[ωB97M-V/SMD//B3LYP-D4] the second transition state in the aqueous cleavage of the Sn-O bond of Sn(OH)3-OSn(OH)3 (a cluster model of SnO2) by HF, 3 further explicit waters, etchant at 1 mol/L, a path on which the metal first binds the new group; at this point: Sn-O breaks: WBI(Sn–O_leaving) = 0.05, intrinsic atomic orbital partial charge on the central tin atom = 2.02 e, IAO charge q(O) of the leaving atom = -0.90 e
[ωB97M-V/SMD//B3LYP-D4] the third transition state in the aqueous cleavage of the Sn-O bond of Sn(OH)3-OIn(OH)2(H2O) (a cluster model of an oxide of In, Ga, Zn or Sn, such as IGZO or ITO) by HF2⁻, 3 further explicit waters, etchant at 1 mol/L, a path on which the metal first binds the new group; at this point: Sn-O breaks: WBI(Sn–O_leaving) = 0.06, intrinsic atomic orbital partial charge on the central tin atom = 2.00 e, IAO charge q(O) of the leaving atom = -0.94 e
[ωB97M-V/SMD//B3LYP-D4] the transition state in the aqueous cleavage of the Sn-O bond of Sn(OH)3-OZn(OH)(H2O)2 (a cluster model of an oxide of In, Ga, Zn or Sn, such as IGZO or ITO) by acid hydrolysis with H3O⁺, 3 further explicit waters, etchant at 1 mol/L, hydrolysis; at this point: Sn-O breaks: WBI(Sn–O_leaving) = 0.07, intrinsic atomic orbital partial charge on the central tin atom = 2.01 e, IAO charge q(O) of the leaving atom = -1.05 e
[ωB97M-V/SMD//B3LYP-D4] the intermediate in the aqueous cleavage of the Sn-O bond of Sn(CH3)(OH)2-OSn(OH)2CH3 (a cluster model of a tin-oxo resist) by F⁻, 3 further explicit waters, etchant at 1 mol/L, a path on which the metal first binds the new group; at this point: with the bond whole and a new group other than water on the metal: WBI(Sn–O_leaving) = 0.38, intrinsic atomic orbital partial charge on the central tin atom = 1.88 e, IAO charge q(O) of the leaving atom = -0.89 e, Wiberg bond order of the new Sn–F bond = 0.42
[ωB97M-V/SMD//B3LYP-D4] second transition state in the aqueous cleavage of the Sn-O bond of Sn(CH3)(OH)2-OSn(OH)2CH3 (a cluster model of a tin-oxo resist) by HF with H3O⁺, 3 further explicit waters, etchant at 1 mol/L, its parts already together, a path on which the metal first binds the new group; at this point: Sn-O breaks: WBI(Sn–O_leaving) = 0.08, intrinsic atomic orbital partial charge on the central tin atom = 1.90 e, IAO charge q(O) of the leaving atom = -0.88 e
[ωB97M-V/SMD//B3LYP-D4] second transition state for Sn–O bond breaking in SnO2 wet etching by aqueous F⁻ (cluster model Sn(OH)3-OSn(OH)3), 1 further explicit water, etchant at 1 mol/L, a path on which the metal first binds the new group; at this point: H transfer: WBI(Sn–O_leaving) = 0.48, intrinsic atomic orbital partial charge on the central tin atom = 2.01 e, IAO charge q(O) of the leaving atom = -0.96 e
[ωB97M-V/SMD//B3LYP-D4] first transition state in the aqueous cleavage of the Sn-O bond of Sn(CH3)(OH)2-OSn(OH)2CH3 (a cluster model of a tin-oxo resist) by HF, 3 further explicit waters, etchant at 1 mol/L, a path on which the metal first binds the new group; at this point: Sn-F forms: WBI(Sn–O_leaving) = 0.65, intrinsic atomic orbital partial charge on the central tin atom = 1.86 e, IAO charge q(O) of the leaving atom = -1.01 e, Sn-F Wiberg bond order (forming bond) = 0.05
[ωB97M-V/SMD//B3LYP-D4] first intermediate in the aqueous cleavage of the Sn-O bond of Sn(OH)3-OSn(OH)3 (a cluster model of SnO2) by NH2OH (by its O), 3 further explicit waters, etchant at 1 mol/L, a path on which the metal first binds the new group; at this point: with the bond whole and a new group other than water on the metal: WBI(Sn–O_leaving) = 0.40, intrinsic atomic orbital partial charge on the central tin atom = 1.94 e, IAO charge q(O) of the leaving atom = -0.86 e